formula	space group	system	theory	remark	result	experiment
ZnCd₅SnO₈	Immm	-	r²SCAN	doubtful: the cell and its end members may not have kept one structure	energy of mixing from Cd6SnO8 and Zn6SnO8 in the Fm-3m structure 22.66 meV/atom	-
chalcopyrite-ordered In₀.₅Ga₀.₅As	-	-	PBEsol	-	volume 25.3 Å³ per atom	-
MnPd2O6	P-31m	sheet, 1 layer	r²SCAN	-	magnetic moment 0.33 μB per atom	-
HfSeTe	P-3m1	-	rev-vdW-DF2	-	formation energy -1.08 eV per atom	-
TiNiSi₄	C2/m	neutral antisite nickel on the silicon sublattice (NiSi) (next to 3 Si and 4 Ti), calculated in a cell of 36 atoms	BEEF-vdW	-	density of states within about 0.4 eV of the Fermi level 0.410 states/eV per atom	-
Rh₂Ga₅	P-1	neutral vacant gallium site (VGa) (12-fold site), Rh-rich case, periodic cell with 28 atoms	r2SCAN+SOC	doubtful: it includes the strain energy of another functional's geometry	formation energy 0.39 eV	-
In₅Al₂Sb₇	Cm	gallium substituting for aluminum (GaAl) (site 1 of 2), sublattice concentration 1/6	vdW-DF3-opt1	doubtful: it includes the strain energy of another functional's geometry	substitution energy 0.16 eV	-
Nb₃ReSe₈	Cm	sheet, layer count 2	mBEEF	doubtful: a missing or small moment may come from starting with too little spin, or none	work function 5.65 eV	-
Ta2NbV2N5	P3m1	neutral N vacancy (site 4 of 5), 40-atom cell	r2SCAN+D3(BJ)-ATM	-	density of states within about 0.4 eV of the Fermi level 0.199 states/eV per atom; spin polarisation near the Fermi level 29.48 %; net spin moment of the cell 0.982 μB; largest spin moment on one atom 0.627 μB	-
Ga₅PAs₂Sb₂	Cm	(010)-oriented surface, 8.2 Å thick	PBEsol	-	electron affinity 4.03 eV	-
TaS₂H	R3m	sheet, 1-layer	HSE12	-	ionization energy 7.35 eV	-
Cr₂GaN	R3m	(11-20)-oriented surface, 8.5 Å thick	GAM	doubtful: the cells may be in different spin or electronic states, so their differences needn't come from the stated change	magnetic moment 0.42 μB per atom	-
Zr₃RhGa₅	P31m	neutral rhodium interstitial (Rhᵢ), vs. pure elements, 27 atoms/cell	PBEsol	-	formation energy 2.36 eV	-
Cd₃S₂Te	Imm2	(100)-oriented surface, 6.4 Å thick	PBEsol	-	theoretical band gap 1.66 eV	-
B19 TiAu	Pmma	(100)-oriented surface, 13.8 Å thick	PBEsol	-	surface energy 1.81 J/m²	-
WGeAs	C2/m	neutral vacant germanium site (VGe), calculated in a cell of 36 atoms	PBEsol	doubtful	net spin moment of the cell 0.448 μB; largest spin moment on one atom 0.124 μB	-
Co₃AgCu₂	P3m1	(11-20)-oriented surface, 3.8 Å thick	PBEsol	-	density of states within about 0.2 eV of the Fermi level 0.887 states/eV per atom; largest spin moment on one atom 1.907 μB	-
Mn₂CoZn	P4mm	(110)-oriented surface, 6.0 Å thick	PBEsol	-	magnetic moment 1.45 μB per atom	-
Ti₅Te	Cmmm	(100)-oriented surface, 4.0 Å thick	PBEsol	-	work function 3.93 eV	-
W₃VS₆Se₂	Imm2	arsenic substituting for sulfur (As_S) (next to 3 W), sublattice concentration 1/12	MACE-MPA-0 (machine-learned potential)	doubtful: it includes the strain energy of another functional's geometry	substitution energy 1.52 eV	-
Sc₉Ga₃O₂	P-3m1	neutral vacant gallium site (VGa) (site 2 of 2), calculated in a cell of 28 atoms	r2SCAN+SOC	-	density of states within about 0.4 eV of the Fermi level 0.910 states/eV per atom	-
Nb3WMo8	Immm	(001) surface, 4.7 Å film	PBEsol+DMFT	-	largest lasting moment of a d shell in the paramagnet 0.389 μB; largest instantaneous moment of a d shell 1.879 μB; mass enhancement of the quasiparticles 1.229	-
NaNiO₆I	P312	-	HSE06	-	theoretical band gap 3.29 eV	-
HfIn₂	Cmmm	-	AM05	-	density of states within about 0.2 eV of the Fermi level 0.362 states/eV per atom	-
YSc₄	I4/mmm	neutral vacant yttrium site (VY), calculated in a cell of 25 atoms	r²SCAN	-	density of states within about 0.4 eV of the Fermi level 1.794 states/eV per atom	-
Ti₂NbC	C2/m	-	PBEsol	-	lowest optical phonon at the zone centre (negative if imaginary) 62.66 cm⁻¹	-
YCuO₃	Pbcm	(010)-oriented surface, 6.1 Å thick	r2SCAN+rVV10	-	ionization energy 5.64 eV	-
divanadium trioxide (V₂O₃)	R-3	(11-20)-oriented surface, 9.5 Å thick	PBEsol	-	work function 4.49 eV	V2O3 (R-3c): work function 4.9 eV (average for clean surface)
FeWO₄Cl	P4/nmm	sheet, layer count 2	HISS	not the ground state	hole mass (harmonic mean over directions) 4.228 m_e; largest spin moment on one atom 4.170 μB	-
HfPTe	Immm	(100)-oriented surface, 10.8 Å thick	HSE06	doubtful: it includes the strain energy of another functional's geometry	surface energy 1.18 J/m²	-
Sr₂FeAuO₆	R-3	(11-20)-oriented surface, 8.4 Å thick	PBEsol	not the ground state	work function 5.61 eV	-
HfZr₂Ni₄Bi₄	Fmm2	neutral vacant bismuth site (VBi) (4-fold site), vs. pure elements, 33 atoms/cell	mBEEF	doubtful: it includes the strain energy of another functional's geometry	formation energy 4.49 eV	-